one carbon atom introduced into the amorphous W4N structure, in one cell, at the most stable site, with nearby atoms W 2.09, W 2.17, W 2.18, W 2.28, W 2.33, W 2.37, W 2.43 Å away by r²SCAN (remark: a learned potential made the glass) -> carbon vibrational wavenumber in the fixed host (lowest of three modes) 402 cm^-1, vibrational wavenumber of C in the frozen host (intermediate of three modes) 569 cm^-1, wavenumber of the highest of three localised carbon modes in a rigid host 661 cm^-1